Calculated properties

At the DFT-PBE level, Hf2Ti3B2C3 (space group Cm) (biaxially strained by -0.5% in the (010) plane) shows an electronic DOS in a window of about ±0.2 eV centered on the Fermi energy of 0.304 states/eV per atom, a strain energy per atom of 1.137 meV/atom and a ⟨σ_∥⟩ (tension positive) of -2.588 GPa.
According to DFT-r2SCAN, Pt2Pd4GeSi2 (space group Amm2) (-1.6% strain applied along the [001] axis) has an electronic DOS in a window of about ±0.2 eV centered on the Fermi energy of 0.216 states/eV per atom.